Simulation summary

NbMnRuZn (F-43m) | r2SCAN | imaginary part of the interband dielectric function at 3 eV 25 | imaginary part of the interband dielectric function at 5 eV 10
Zr3Rh9Sn3Si2 (P-62m) | r2SCAN | imaginary part of the interband dielectric function at 0.5 eV 51 | imaginary part of the interband dielectric function at 0.75 eV 38 | imaginary part of the interband dielectric function at 1 eV 26 | imaginary part of the interband dielectric function at 1.25 eV 21 | imaginary part of the interband dielectric function at 1.5 eV 22 | imaginary part of the interband dielectric function at 2 eV 18